compound & space group & system & theory & frequency of the lowest Γ-point optical mode (negative values denote imaginary frequencies) [cm^-1] \\
\hline
ordered CdSe$_{0.5}$Te$_{0.5}$ & R3m, #160 & biaxial ε$_∥$ = -2%, (0001) plane & bond-order (force field) & 54.85 \\